| crystal | space group | case | functional | remark | result |
|---|---|---|---|---|---|
| the aqueous cleavage of the Sc-O bond of Sc(OH)2(H2O)-OSc(OH)2(H2O) (a cluster model of Sc2O3) by HF with H3O⁺ | - | 3 further explicit waters, etchant at 1 mol/L, its parts already together, a path on which the metal first binds the new group | ωB97M-V/SMD//B3LYP-D4 | this method missed its lab check; includes the metal's uptake of water; the metal may hold too few waters; forms with a further bridge, which can be much lower, were left out | Gibbs free energy of association of the separated reactants into the reactant complex at 25 °C -152.3 kJ mol⁻¹; free energy of the Sc–F bond-forming transition state TS1 relative to the isolated reactants at 25 °C -108.5 kJ mol⁻¹; Gibbs energy with respect to the infinitely separated reactants of the intermediate with the bond intact and a new group other than water coordinated to the metal at 25 °C -185.4 kJ mol⁻¹; ΔG‡(TS2) with respect to the separated reactants for Sc–O bond scission at 25 °C -127.0 kJ mol⁻¹; Gibbs free energy change from the separated reactants to the product complex at 25 °C -138.9 kJ mol⁻¹ |
| amorphous HfO2 with 6.7 OH per 100 Å² of surface | - | reaction O-H* + HfCl4 → O-HfCl3* + HCl at a full inhibitor layer of acetic acid (bound by AcOH + OH* → C2H3O2* + H2O; 6.7 per nm²), less one molecule per cell,, 1.19 nm² surface unit cell, gas-phase pressure of 10 Pa | transition-state theory on rev-vdW-DF2//r2SCAN+rVV10 | not checked against measurements; from a constrained structure, not a true saddle; one patch of a glass that a learned potential made; with estimated vibrations | log10(r_net / s⁻¹) per site at 150 °C, competing reactions neglected -7.2; log10(r_net / s⁻¹) per site at 250 °C, competing reactions neglected -4.3; log10(r_net / s⁻¹) per site at 350 °C, competing reactions neglected -3.7 |
| Zr_Sc defect 0.2 Å beneath the Al/Sc-terminated (111) surface of Al3Sc | - | - | r2SCAN+rVV10 on rescaled rev-vdW-DF2 geometries | the same calculation in rev-vdW-DF2 missed its lab check on pure metals | substitution energy of Zr for Sc relative to bulk Zr and bulk Sc -0.29 eV; E_segr from a like site at 4.9 Å depth to this site (negative if exothermic) -0.04 eV |
| fluorinated monoclinic ZrO2(-111), with 18.0 F per nm² | - | band of the Zr-F stretch of F bonded to two Zr (mixed with the antisymmetric Zr-F stretch of F bonded to three Zr; skeletal bend at Zr bonded to five F and three O; 6 modes per cell), 1.3 nm² supercell | r2SCAN+rVV10 | such values missed their lab check in r2SCAN+rVV10; less sure, as it couples to atoms that were held | harmonic vibrational frequency of the band's lowest mode 530 cm-1; upper end of the band's harmonic frequency range 554 cm-1; ω_harm for an E-field along the surface normal 545 cm-1; ω_harm (E ∥ surface) 537 cm-1 |
| an isolated pair of neutral K and Sr atoms | - | lowest electronic state found, relative to the separate atoms | scalar-relativistic CCSD(T) | not checked against measurements | interaction energy ΔE_int at 0.4 Å 2569.9 eV; interaction energy ΔE_int at 0.45 Å 1821.6 eV; interaction energy ΔE_int at 0.5 Å 1329.2 eV; interaction energy ΔE_int at 0.6 Å 772.4 eV; interaction energy ΔE_int at 0.7 Å 489.1 eV; interaction energy ΔE_int at 0.8 Å 322.6 eV |
| gaseous SiCl(OH)3 | - | name: chlorotrihydroxysilane | PBE0-D3(BJ)//ωB97X-D3(BJ) | not checked against measurements; the ion is at best metastable | adiabatic electron affinity (anion is a weakly bound complex of fragments) -0.14 eV; vertical electron detachment energy of the weakly bound anionic fragment complex 4.04 eV |
| TiN | Fm-3m | (311) surface, 15.3 Å slab, relaxed in the 1×1 cell, cut between atomic planes 0.64 Å apart, with N outermost on one side and Ti on the other, on the side cut with Ti outermost, for the outermost Ti atom | r2SCAN meta-GGA | r2SCAN probably overstates the clean faces' magnetism | z − z_bulk (z along the outward surface normal) -0.18 Å; displacement parallel to the surface from the ideal bulk site 0.09 Å; Bader charge 1.23 e; shortest Ti-N interatomic distance 1.986 Å; local magnetic moment 0.49 μ_B |
| bulk Ru | P63/mmc | etch reaction Ru(s) + 3 Hhfac(g) → Ru(hfac)3(g) + 1.5 H2(g) | rev-vdW-DF2//r2SCAN+rVV10 | only r2SCAN+rVV10 has a lab check's verdict | overall reaction energy per atom removed 0.72 eV |
| C replacing Si at a (101) twin boundary in NiSi (MnP-type) | - | solute coverage 0.99 atoms/nm² | RPBE | not checked against measurements; a lower structure may exist | segregation energy at the most favourable site relative to the corresponding bulk NiSi site, negative if bound -0.42 eV |
| alpha-Al2O3 | - | Sn_Al center, charge 0, spin 1/2, about C3 symmetry, nucleus: O with 4 Al at 1.86 to 2.01 Å, 3.2 Å from the atom with the most spin, mean of 3 alike | PBEsol on HSE06 geometries | this charge is never the stable one | a_iso(¹⁷O) -7.61 MHz; ¹⁷O axial hyperfine parameter b with A∥ = a + 2b -0.89 MHz; ¹⁷O NQCC 2.02 MHz; integrated spin magnetization in the atom's Voronoi volume 0.012 electrons |
| gas-phase dissociation MnMe(CO)4 → MnMe(CO)3 + CO | - | - | ωB97M-V//ωB97X-D3(BJ) | not checked against measurements; a ground state's spin is unsure | BDE(0 K) 1.25 eV |
| Mg/Ta co-doped zinc-blende GaN (33.3% Mg and 16.7% Ta, as fractions of cation sites) | - | fully relaxed, single Ga24Mg16Ta8N48 SQS | r2SCAN+rVV10 | - | average effective coordination number of Ga 3.8; mean bond length around Ga 1.950 Å; average effective coordination number of Ta 3.9; mean bond length around Ta 1.940 Å; average effective coordination number of Mg 3.9; mean bond length around Mg 2.065 Å |
| amorphous Si3N4 with 4.3 NH2 and 4.3 NH per nm² | - | (benzene)(1,3-cyclohexadiene)ruthenium adsorbed on a full inhibitor layer of acetylacetone (enol) (bound by Hacac + NH2* → C5H7O2* + NH3; 3.4 per nm²), less one molecule per cell,, 1.16 nm² cell, gas at 10 Pa | transition-state theory on optB88-vdW//r2SCAN+rVV10 | not checked against measurements; one patch of a glass that a learned potential made; the slab has a lower form; with estimated vibrations | log10 of the equilibrium site occupancy (fraction of sites) by the intact molecule at 250 °C, neglecting reactions -6.5 |
| Ca/O co-substituted wurtzite Al0.67Sc0.33N (8.33% of cation sites Ca, 8.33% of anion sites O) | - | fully relaxed, single Al28Sc16Ca4N44O4 SQS | r2SCAN+rVV10 | - | static dielectric tensor component ε_11 = ε_22 at constant strain (3 ∥ c) 9.68; ε_33^S (static) 12.98 |
| amorphous InGaZnO_x (In/Ga/Zn molar ratio 2/1/3) | - | Ga atom (bonded to 4 O; 3.20 Å from the defect) at an O vacancy holding one H (charge -1; as H on metal; the missing O was bonded to 2 In, 1 Ga and 1 Zn; nearest metals In at 2.1 Å, Zn at 2.1 Å, Ga at 2.1 Å, In at 2.2 Å and Zn at 3.3 Å) | r2SCAN meta-GGA | not checked against measurements; a learned potential made the glass; metals trap two of the electrons, and in HSE06 such forms are almost never as stable as charge +1; includes a lasting rearrangement of the glass; without the cell's charged background, about 0.2 eV higher per unit of positive charge; with the core hole its sign may differ | initial-state ΔBE(Ga 1s) vs. the Ga mean in the defect-free film 0.13 eV; defect-induced initial-state shift in the Ga 1s binding energy of the same atom 0.26 eV |
| wurtzite GaN with 4.17% Li and 8.33% Si on the cation sublattice | - | fully relaxed, single Ga42Si4Li2N48 SQS | HSE06 hybrid DFT | not checked against measurements | a-axis lattice constant 3.166 Å; unit-cell parameter c 5.138 Å |
| free-standing (111) slab of polar orthorhombic (Pca21) Hf0.5Zr0.5O2 with 5 cation layers | - | polar axis c, Hf and Zr in alternate planes, at -1.5% biaxial strain, with 1 × (OH⁻ added on the positive face and H⁺ added on the negative face) per 44 Å² cell | r2SCAN+rVV10 | not checked against measurements | in-plane σ_bulk parallel to the 7.04 Å cell edge at the same strain (σ > 0 in tension) -5.99 GPa; normal stress in the film plane at 90° to the 7.04 Å cell edge for bulk material under identical strain (compression negative) -6.85 GPa; bulk shear stress magnitude τ at the same strain (in-plane, along the 7.04 Å cell edge) 0.53 GPa; surface stress σ_s parallel to the 7.04 Å side of the cell (+ tensile, − compressive) 5.57 N/m; tension-positive surface stress at right angles to the cell's 7.04 Å side 3.01 N/m; abs. shear surface stress (along the 7.04 Å cell axis) 0.15 N/m |
| cubic BN | F-43m, cubic | O_N center, chemical potentials referenced to the elemental phases | HSE06 hybrid DFT | a lower state may be missing; not checked against measurements | defect formation energy E^f for a mid-gap Fermi level -0.06 eV; favoured charge state with the Fermi energy at the middle of the band gap 1 e; formation energy (charge +1, Fermi level at VBM) -2.95 eV; formation energy (charge -1, Fermi level at VBM) 7.82 eV |
| gaseous Ti(NMe2) | - | - | PBE0-D3(BJ) | - | permanent electric dipole moment 0.29 D; HOMO level -4.44 eV; calculated HOMO–LUMO gap 3.04 eV; zero-point vibrational correction 211.3 kJ mol⁻¹; standard molar entropy at 298 K 324 J/(mol K); harmonic frequency of the strongest IR band 2961 cm-1 |
| elementary step CH3CH2C(O)CCHCCHCH* + * → CH3CH2C(O)CCHC* + C2H2* on Mo(110) | - | - | harmonic transition-state theory on rev-vdW-DF2 | this method missed its lab check on barriers; the barrier may be too low, as DFT didn't follow the whole path | log₁₀ of the forward rate constant k_f (s⁻¹) at 200 °C 7.1; log₁₀ of the forward rate constant k_f (s⁻¹) at 300 °C 8.2; log₁₀ of the forward rate constant k_f (s⁻¹) at 400 °C 8.9; log10 k_b (s⁻¹ per site, unit coverages) at 300 °C 2.6 |
| CH3CCHN(CH3)CH3 adsorbed on Al/Ni-terminated NiAl(110) | - | - | rev-vdW-DF2 | - | shortest interfacial C–Al bond, adsorbate C to surface Al 2.02 Å; shortest interfacial C–Ni bond, adsorbate C to surface Ni 2.08 Å; shortest interfacial N–Al bond, adsorbate N to surface Al 2.07 Å; largest C-C bond length inside the adsorbate 1.52 Å; max. C-N bond length (adsorbate) 1.49 Å |
| bare W(110) | - | reaction Hf(NEtMe)4 → C12H31HfN4* + H* (by C-H scission; Hf(NEtMe)4 = tetrakis(ethylmethylamido)hafnium) at a full inhibitor layer of (dimethylamino)trimethylsilane (bound by SiMe3(NMe2) → SiC5H14N* + ½ H2; 2.0 per nm²), less one molecule per cell,, 1.48 nm² cell | r2SCAN+rVV10 | - | length of the reacting C–H bond in the transition-state structure 1.48 Å; length of the reacting H–W bond in the transition-state structure 1.85 Å; length of the reacting C–W bond in the transition-state structure 2.51 Å |
| gas-phase reaction AlH3(NH2Me) → AlH3 + MeNH2 | - | - | a collision-limit estimate on CCSD(T)//PBE0-D3(BJ) | not checked against measurements | log10 of an upper bound on the high-pressure rate constant in s⁻¹ at 200 °C 3.1; log10 of an upper bound on the high-pressure rate constant in s⁻¹ at 300 °C 5.5; log10 of an upper bound on the high-pressure rate constant in s⁻¹ at 400 °C 7.2 |
| reaction NbCp(CO)2* → NbCp(CO)* + CO* on Si-terminated NbSi2(10-12) | - | - | rev-vdW-DF2 | this method puts whole depositions too far uphill; the surface itself rearranges | surface reaction energy ΔE, each adsorbate in its own cell -0.51 eV |
| gas-phase reaction SiCl3N(C(CH3)(NCH3))(CH3) → SiCl3NC(CH3)(NCH3) + CH3 | - | - | rev-vdW-DF2//PBE0-D3(BJ) | not checked against measurements | ΔH_r(T = 298 K) 348.5 kJ mol⁻¹ |
| amorphous InGaZnO4 (cooled at 270 K/ps) | - | O atom (bonded to 1 In, 1 Ga and 1 Zn at 1.87 to 2.14 Å), defect-free, quenched sample 7 | LAK on r2SCAN geometries | such values missed their lab check; a learned potential made the glass | C_Q (e²qQ/h) of ¹⁷O 2.99 MHz |
| Si segregant at the N-terminated Rh(111)/TiN(111) coincidence interface | - | areal solute density 1/1.00 nm⁻², commensurate 16:13 surface cells, θ = 13.9°, ε(TiN) = -0.4%, -0.4% | r2SCAN meta-GGA | not checked against measurements; an idealized interface, with no sites tried inside the TiN | E_seg,min (from a bulk Rh substitutional site, negative if bound) -0.26 eV |
| tetragonal PbTiO3(001) thin film (space group P4mm) with iridium (001) top and bottom electrodes shorted together | - | 17 cation planes thick, ending in PbO, fcc Ir strained to fit the film, abrupt single-domain model | PBEsol with a finer k-mesh on r2SCAN+rVV10 geometries | the same calculation in HSE06 missed its lab check | n-type SBH (polarization away from the interface) 0.64 eV; n-type Schottky barrier with polarisation pointing towards the interface 0.84 eV; E_F − E_V at the interface that the polarisation points away from 1.07 eV; p-type Schottky barrier with polarisation pointing towards the interface 0.87 eV |
| decomposition of adsorbed SiBr2Cl2 to adsorbed SiBrCl2 and adsorbed Br on silicon-terminated TiSi(210) (indexed with b < c < a) | - | - | r2SCAN+rVV10//rev-vdW-DF2 | the same calculation in rev-vdW-DF2 missed its lab check; the saddle is mainly another motion than the bond's breaking | E_a from the adsorbed reactant 0.21 eV; transition-state energy relative to the gas-phase reactant -0.50 eV |
| H2S on Si(111) whose top Si atoms each carry one F | - | adsorbed without dissociation, 0.87/nm² | RPBE-D3//r2SCAN+rVV10 | not checked against measurements; an idealized termination | ΔE_ads (negative means binding) -0.09 eV |
| TiO2(110) (rutile, initially clean) + 0.9 HF(ads) per nm² | - | surface unit cell of 1.15 nm² | r2SCAN+rVV10 | from a provisional projection; sensitive to the slab's thickness | mean ICOHP of the intact O–Ti back bonds before modification, for surface O bonded to 1 H of the added atoms -6.06 eV; bond-averaged ICOHP for intact back bonds from surface O with 1 added H to neighboring Ti, after modification -3.58 eV |
| the reaction SiN* → N* + Si* on Al-terminated Al3Ti(110) | - | - | r2SCAN+rVV10//rev-vdW-DF2 | not checked against measurements | surface reaction energy ΔE, each adsorbate in its own cell -0.01 eV |